compound, symmetry, system, theory, result
monoclinic SrCa₅O₆, C2/m, -1.5% biaxial strain parallel to (001), rigid-ion Morse (force field), "energy relative to the unstrained cell 3.438 meV/atom; mean in-plane stress, positive in tension -2.641 GPa"
tetragonal Rb₂PdH₂, I4/mmm, -, HSE06 hybrid DFT, calculated smallest direct gap 2.029 eV
monoclinic PtAuBi₃, P2₁/m, -, PET-OMat-S (machine-learned potential), formation energy -0.12 eV/atom
orthorhombic LiTlCl₂, Cmcm, cell parameters taken from LiTlBr₂, HSE06 hybrid DFT, calculated smallest direct gap 4.727 eV
NaCaP, F-43m, -, HSE06 hybrid DFT, calculated band gap 2.60 eV
InAlPSb, Pmm2, at 0.5 GPa, PBEsol+D3(BJ)+SOC, calculated band gap 0.17 eV
Ta3Cu2, I4/mmm, -, DFT (PBEsol), density of states within about 0.2 eV of the Fermi level 0.565 states/eV per atom; shear modulus (Hill average) 72.54 GPa; Young's modulus (Hill average) 193.9 GPa; elastic constant C11 255.8 GPa; elastic constant C12 181.0 GPa; elastic constant C13 148.7 GPa
orthorhombic tantalum disilicide, Fddd, applied [100]–[001] shear of +4.5%, r2SCAN meta-GGA, lowest optical phonon at the zone centre (negative if imaginary) 148.2 cm⁻¹